DFT results

With RPBE at r2SCAN's lattice, we obtain for Cl on O's site in bixbyite In2O3 (Ia-3) (charge +1, C1 symmetry) an average Cl–In bond length over 2 bonds to the defect Cl of 2.449 Å.